DFT results

sulphur dioxide (SO2) in P21; SCAN; calculated min. direct gap 3.617 eV
ordered SnS0.4Se0.8Te0.8 in P3m1; HSE06+D3(BJ); density of electronic states g(E) within roughly 0.4 eV on either side of the Fermi level 0.146 states/eV per atom
In3GaP4 in Amm2; GLLB-SC; electron effective mass 0.10 mₑ
MnBSi in P21/m; HSE; calculated bandgap 0.00 eV
ordered Hf0.5Zr0.5Ta0.5Nb0.5Sn in C2; r²SCAN+SOC; calculated bandgap 0.00 eV
intermetallic Ca8Co in Fm-3m; PET-OMat-S (machine-learned potential); formation enthalpy 0.06 eV atom⁻¹
tantalum niobium oxide TaNbO5 in Pm, pressurized to 5 GPa; HSE06@PBE; calculated min. direct gap 4.535 eV
rubidium chromium sulfide RbCrS2 in C2/c; r²SCAN; average volume per atom 27.9 Å3/atom